Calculated properties

Task: estimate the rev-vdW-DF2 result for Ir(CH₂CHCH₂)(CO)₃* → Ir(CH₂CHCH₂)(CO)₂* + CO* on NH-precovered Ir(211) (7.7 NH/nm²) (A = 1.82 nm²) (remark: this method missed its lab check on clean surfaces' barriers).
Answer: Ea,app (from the gas-phase reactant) -3.07 eV

Task: estimate the DFT (r2SCAN) result for an O atom (bonded to 2 In, 1 Ga and 1 Zn; 3.37 Å from the defect) at an O vacancy (charge +2; the missing O was bonded to 3 In and 1 Zn; nearest metals Zn at 2.0 Å, In at 2.2 Å, In at 2.6 Å, Zn at 2.8 Å and In at 3.2 Å) in amorphous In-Ga-Zn oxide (In:Ga:Zn = 2:1:2) (remark: not checked against measurements; a learned potential made the glass; without the cell's charged background, about 0.2 eV higher per unit of positive charge; with the core hole its sign may differ).
Answer: initial-state O 1s core-level binding energy shift relative to the O average in the defect-free film -0.26 eV and defect-induced initial-state shift in the O 1s binding energy of the same atom 0.10 eV

Task: estimate the r²SCAN+rVV10 result for a C atom (bonded to H and 2 O, and to O of the surface) of intact adsorbed HCOOH on hydroxylated wurtzite ZnO(0001), with 5.6 bridging OH per nm² (coverage 0.92 per nm²) (remark: the slab has an unscreened polarization field; at best metastable, as a reacted form is lower; a bond of the surface opens).
Answer: interatomic distance between bonded C and H atoms 1.10 Å, smallest bonded C–O distance 1.29 Å, d_max(C–O) 1.48 Å, adsorbate–surface C–O bond length 1.48 Å and height along the surface normal, measured from the adsorbate-free slab's topmost heavy atom 1.1 Å

Q: What does PBE0-D3(BJ)/SMD//B3LYP-D4 give for H₃PO₄-mediated Si–N bond breaking with H₃O⁺ participation in the Si(OH)₂F-NHSiH₃ cluster model of SiN_x in aqueous media (associative route in 1 M pre-associated etchant with 3 extra explicit solvent waters) (remark: this method missed its lab check; the change with temperature is unreliable; ωB97M-V's Si-N barriers are far below those from measured etch rates)?
A: The log₁₀(k_TST/s⁻¹) per bond (80 °C, [preassociated etchant] = 1 M) is 7.0 and the log₁₀(k_TST/s⁻¹) per bond (160 °C, [preassociated etchant] = 1 M) is 6.2.

Q: What does DFT (r2SCAN) give for La on Hf's site next to interstitial H in monoclinic HfO2 (space group P21/c) (charge -2)?
A: The net atomic charge from Bader analysis for one O atom 3.0 Å from the center of the defect is -1.36 e, the net atomic charge from Bader analysis for one Hf atom 3.0 Å from the center of the defect is 2.59 e, the mean QTAIM charge q(O) of 2 atoms 3.2 Å from the centre of the defect is -1.35 e, the net atomic charge from Bader analysis for one O atom 3.4 Å from the center of the defect is -1.33 e, the net atomic charge from Bader analysis for one O atom 3.5 Å from the center of the defect is -1.35 e and the net atomic charge from Bader analysis for one O atom 3.7 Å from the center of the defect is -1.35 e.

Task: estimate the r²SCAN+rVV10 result for the reaction Si-C + H2S → Si-SH + H-C of one molecule with one Si-C bond in amorphous silicon oxycarbide with 9% C and no H (modelled as Si42C10O64) (at one 1.97 Å bond picked for a low product, with the attacked Si bonded to 3 O and 1 C, and the leaving C to 4 Si at angles of 100°, 110° and 111° to the bond) (remark: this method missed its lab check on reaction energies; the glass is a bond-switching model).
Answer: energy change on reaction, starting from the free gas and the gas-free glass (negative when favoured) -2.01 eV

Task: estimate the r²SCAN ΔSCF result for the H-N pair (Hᵢ–N_O) in rhombohedral perovskite lanthanum aluminium oxide (charge 0, atom: N with 1 H at 1.01 Å, 2 Al at 1.96 Å and 4 La at 2.49 to 3.00 Å, part of the defect) (remark: such values missed their lab check).
Answer: N 1s core-level binding energy shift relative to substitutional N on the O site in charge state -1 1.86 eV, initial-state contribution to the N 1s core-level shift relative to substitutional N on the O site in charge state -1 1.27 eV and final-state screening term in ΔEB(N 1s) relative to N_O(q = -1) 0.59 eV

Task: estimate the RPBE//rev-vdW-DF2 result for cleavage of AlBrI₃* into AlI₃* + Br* on a D0₂₃ ZrAl₃(110) slab terminated by Al (remark: this method puts whole depositions too far uphill).
Answer: reaction energy for separately adsorbed reactants and products -1.03 eV

Q: What does optB86b-vdW on r²SCAN geometries give for zirconium impurity atoms dissolved in rhodium aluminide (space group Pm-3m) (chemical potentials bounded by the elemental phases or spontaneous vacancy formation, competing compounds not considered) (remark: the same calculation in r2SCAN missed its lab check; may not be converged with the cell's size; this route is in doubt)?
A: The equilibrium activation energy for diffusion by the Rh vacancy mechanism, relative to its most stable site (Rh-rich limit) is 9.11 eV and the equilibrium Ea for Rh-vacancy-assisted diffusion from the ground-state site, Al-rich is 3.92 eV.

Task: estimate the DFT (r2SCAN) result for the P-As pair (P_C–As_Si) in 4H-carborundum (space group P6₃mc) (on a hexagonal C lattice site and a quasi-cubic Si lattice site, total spin moment 1 μB in the +1 charge state and 0 μB in the 0 charge state) (remark: one charge is never the lowest (negative U); the same atoms are lower as another defect; this method missed its lab check).
Answer: (+/0) CTL above the VBM 2.07 eV and (+/0) CTL below the CBM 0.54 eV

Q: What does transition-state theory with Eckart tunneling on CCSD(T)//ωB97X-D3(BJ) give for the gas-phase protolysis InCp + N2H4 → In(NH2NH) + CpH (remark: the same calculation in ωB97M-V missed its lab check on rates; its basis overbinds saddles with such heavy atoms, so the barrier is probably too low)?
A: The log10(k∞/cm³ molecule⁻¹ s⁻¹) at 100 °C is -29.1, the log10(k∞/cm³ molecule⁻¹ s⁻¹) at 200 °C is -25.7, the log10(k∞/cm³ molecule⁻¹ s⁻¹) at 300 °C is -23.6 and the log10(k∞/cm³ molecule⁻¹ s⁻¹) at 400 °C is -22.0.

Q: What does binary-encounter-Bethe (BEB) theory on G0W0 levels//ωB97X-D3(BJ) give for gaseous Nb(NtBu)Br3 (name: tribromo(tert-butylimido)niobium) (remark: not checked against measurements)?
A: The electron-impact total ionization cross section (TICS) at 70 eV is 30.8 Å², the electron-impact total ionization cross section (TICS) at 100 eV is 29.3 Å², the electron-impact total ionization cross section (TICS) at 200 eV is 22.6 Å², the electron-impact total ionization cross section (TICS) at 500 eV is 13.0 Å² and the electron-impact total ionization cross section (TICS) at 1000 eV is 7.79 Å².